{"formula": "rhombohedral PbSnPSb", "sg": "R3m", "xc": "PET-MAD-S 1.6+D3(BJ) (machine-learned potential)", "ΔE_f [eV per atom]": 0.05}
{"formula": "monoclinic Cs2Fe3HfF12", "sg": "C2/m", "xc": "PBE+U", "ΔE_f [eV per atom]": -3.17}
{"formula": "hexagonal CoRu2Cu", "sg": "P-6m2", "xc": "PET-OMat-S (machine-learned potential)", "ΔE_f [eV per atom]": 0.22}
{"formula": "trigonal PbGeBi2", "sg": "P3m1", "xc": "PBE", "ΔE_f [eV per atom]": 0.18}
{"formula": "rhombohedral ordered Na0.5Li0.5Ta0.5Nb0.5O3", "sg": "R3", "xc": "SevenNet-l3i5 (machine-learned potential)", "ΔE_f [eV per atom]": -2.55}
{"formula": "hexagonal TlGaBiI", "sg": "P63mc", "xc": "PET-OMAD-S (machine-learned potential)", "ΔE_f [eV per atom]": -0.01}
{"formula": "trigonal HfSiC2", "sg": "P3m1", "case": "P3m1 configuration, 38% heteroatomic pairs", "xc": "PBEsol", "ΔE_f [eV per atom]": -0.07}
{"formula": "CuAu-ordered In0.5Ga0.5Sb", "sg": "P-4m2", "xc": "PBE", "ΔE_f [eV per atom]": -0.13}
{"formula": "trigonal SnMoS3Se", "sg": "P3m1", "xc": "rev-vdW-DF2", "remark": "doubtful: it includes the strain energy of another functional's geometry", "ΔE_f [eV per atom]": -0.40}
{"formula": "monoclinic Ni2CuAl3", "sg": "Pm", "xc": "MACE-MPA-0 (machine-learned potential)", "ΔE_f [eV per atom]": -0.27}
{"formula": "Y2FeGe4O12", "sg": "P-1", "xc": "PBE+U", "ΔE_f [eV per atom]": -2.60}
{"formula": "hexagonal TaCdSe2", "sg": "P-6m2", "xc": "rev-vdW-DF2", "ΔE_f [eV per atom]": -0.60}
{"formula": "trigonal W3TiSe5Te3", "sg": "P3m1", "xc": "LDA", "remark": "doubtful: it includes the strain energy of another functional's geometry", "ΔE_f [eV per atom]": -0.49}
{"formula": "HfSnS2Se2", "case": "2D slab", "xc": "PBE", "ΔE_f [eV per atom]": -0.84}
{"formula": "InGaPSb", "sg": "R3m", "xc": "PBEsol", "ΔE_f [eV per atom]": -0.17}
{"formula": "orthorhombic Sr2CoMnO5", "sg": "Ima2", "xc": "PBE+U", "ΔE_f [eV per atom]": -2.40}
{"formula": "CuSn2ZnO4", "sg": "P4mm", "xc": "SevenNet-0 (machine-learned potential)", "remark": "doubtful: it includes the strain energy of another functional's geometry", "ΔE_f [eV per atom]": -1.04}
{"formula": "tetragonal Sr2TiNbS6", "sg": "P4/mmm", "xc": "r²SCAN", "remark": "doubtful: it includes the strain energy of another functional's geometry", "ΔE_f [eV per atom]": -1.67}
{"formula": "hexagonal Tm2Co7B3", "sg": "P6/mmm", "xc": "PBE", "ΔE_f [eV per atom]": -0.43}
{"formula": "orthorhombic ordered Sc0.75Ga0.25N", "sg": "Fmmm", "xc": "PBEsol", "ΔE_f [eV per atom]": -1.54}
{"formula": "trigonal ordered CuIn0.5Ga0.5O2", "sg": "P-3m1", "xc": "r2SCAN+D3(BJ)", "ΔE_f [eV per atom]": -1.37}
{"formula": "L12 Pt3In", "sg": "Pm-3m", "xc": "PBEsol", "remark": "doubtful: it includes the strain energy of another functional's geometry", "ΔE_f [eV per atom]": -0.38}
{"formula": "monoclinic TiSn2S3Se3", "sg": "Cm", "xc": "r2SCAN+rVV10", "ΔE_f [eV per atom]": -0.76}
{"formula": "tetragonal SrCdPF", "sg": "P4/nmm", "xc": "rVV10", "ΔE_f [eV per atom]": -1.89}
{"formula": "LiAgClBr", "sg": "P4/mmm", "xc": "revTPSS", "remark": "doubtful: it includes the strain energy of another functional's geometry", "ΔE_f [eV per atom]": -1.00}
{"formula": "trigonal ordered ScIn0.5Ga0.5O3", "sg": "P-3m1", "xc": "WC", "remark": "doubtful: it includes the strain energy of another functional's geometry", "ΔE_f [eV per atom]": -2.51}
{"formula": "trigonal ordered ZnS0.75Te0.25", "sg": "P3m1", "xc": "PBEsol", "ΔE_f [eV per atom]": -0.65}
{"formula": "HfMoTi2O8", "sg": "P422", "xc": "PBE", "ΔE_f [eV per atom]": -2.74}
{"formula": "orthorhombic InFe3Ga2O9", "sg": "Cmcm", "xc": "PBE+U", "ΔE_f [eV per atom]": -1.87}
{"formula": "Cr3Si-type Mo3Pt", "xc": "PBE", "ΔE_f [eV per atom]": -0.11}
{"formula": "orthorhombic AuBiF4", "sg": "Cmmm", "xc": "SevenNet-l3i5 (machine-learned potential)", "remark": "doubtful: it relaxed to a cell whose proportions differ from the given one's by over 8%", "ΔE_f [eV per atom]": -1.69}
{"formula": "hexagonal SnZnS2", "sg": "P-6m2", "xc": "rev-vdW-DF2", "ΔE_f [eV per atom]": -0.52}